Calculated properties

We ran PBEsol on the tantalum platinum silicide TaPtSi (space group P63mc) and found that its bulk modulus is 213 GPa.

We ran PET-OMat-S (machine-learned potential) on CsAlH2 (space group Cmcm) and found that its bulk modulus is 15 GPa.

We ran PET-MAD-S 1.6 (machine-learned potential) on As4BeMgSi2 (space group I-4) and found that its bulk modulus is 68 GPa.

When Ag2F2SeSr2Te (space group P4mm) is calculated with PET-MAD-S 1.6 (machine-learned potential), the bulk modulus is 55 GPa.